First-principles data

According to DD-RSH-CAM, a Sc(Zn) center in ordered Mg0.5Zn0.5Se [P-4m2, tetragonal] (an ordered alloy) has a nearest-neighbor Sc-Se distance (charge state +1) of 2.54 Å, a magnitude of the Sc displacement from its lattice site for defect charge +1 of 0.00 Å, a nearest-neighbor Sc-Se distance (charge state 0) of 2.62 Å and a magnitude of the Sc displacement from its lattice site for defect charge 0 of 0.01 Å.